First-principles data

| Compound | Symmetry | Case | Theory | Remark | Result |
|---|---|---|---|---|---|
| gold diantimonide (AuSb₂) | Fm3̄m | - | r2SCAN+D4 | - | softest optical mode frequency at q = 0 (negative if unstable) 77.43 cm⁻¹ |
| ScAl3N4 | R3m | -0.75% biaxial strain in the (11-20) plane | AK13 | - | conduction-band effective mass 1.83 mₑ |
| ordered La₃MnIn₀.₅Ga₀.₅S₇ | P3 | spin polarization neglected | HISS | - | average volume per atom 22.7 Å^3/atom |
| Rb₂MnFeC₆N₆ | Fm3̄m | - | PBEsol | - | average volume per atom 15.1 Å^3/atom |
| MoSe2 | R-3m | - | rev-vdW-DF2 | - | DOS near E_F (about ±0.2 eV) 0.352 states/eV per atom |
| AgCNS | C2/c | under uniaxial strain of +3% in the [100] direction | r²SCAN | - | longest S–neighbour distance in the first coordination sphere 1.639 Å; mean transverse normal strain -1.143 % |
| Co₄PtCu | P6̄ | - | PET-OMat-S (machine-learned potential) | - | G_Hill 78.63 GPa; modulus of elasticity (Hill average) 207.1 GPa; C11 308.0 GPa; C12 154.8 GPa; C13 111.6 GPa; C33 324.1 GPa |
| NiOF3 | C2/m | - | rVV10 | doubtful | maximum site-projected spin moment 1.896 μ_B |